NiTi (P21/m), (001) surface, 4.6 Å film by r2SCAN+rVV10 => electron work function 4.0 eV
intermetallic Ti$_{3}$Cu$_{2}$Al$_{4}$ (010) (#12), film 4.2 angstroms in thickness by AM05 => electron work function 4.2 eV
chromium tetraphosphide (001) (#15), film 10.6 angstroms in thickness by hybrid DFT (HSE06) (remark: doubtful) => electron work function 5.1 eV
intermetallic Mg$_{3}$Zn$_{2}$ (100) (#71), film 4.4 angstroms in thickness by HSE03 => electron work function 3.6 eV
In$_{3}$Se$_{4}$ (indium selenide) (#166), isolated sheet, 2 layers thick by r2SCAN-L (remark: doubtful) => electron work function 5.0 eV
Y$_{2}$CrMoCSi$_{2}$ (010) (#8), film 5.6 angstroms in thickness by DFT (PBEsol) => electron work function 3.8 eV
intermetallic Ta$_{5}$Rh (110) (#123), film 9.2 angstroms in thickness by hybrid DFT (HSE06) => electron work function 4.7 eV
zirconium tritelluride, neutral missing Te atom ($\mathrm{v_{Te}}$) (next to 4 Zr) in a sheet, 32 atoms per supercell by EV93 (remark: doubtful) => electron work function 4.4 eV